{"compound": "methylated amorphous SiO2 (a model of SiOCH), with 2.8 Si-CH3 and 1.4 OH per nm², carrying the product of O-H* + Ru(tmm)(CO)3 → O-Ru(CO)3(tmm·H)*", "system": "reaction Ru(CO)3(tmm·H)* + H2 → Ru(CO)2(tmm·H)(H2)* + CO, surface cell area 1.45 nm², p = 10 Pa", "method": "transition-state theory on rev-vdW-DF2//r²SCAN+rVV10", "remark": "not checked against measurements; a lower path may exist; one patch of a glass that a learned potential made; the precursor's own reaction is doubtful; the slab may have a lower form; with estimated vibrations", "common logarithm of the forward reaction rate coefficient (per second, from the adsorbed state) at 250 °C": -5.6}